Computed values

C5H6OS2 (P21/c) | r2SCAN+rVV10 | energy of formation -0.2 eV/atom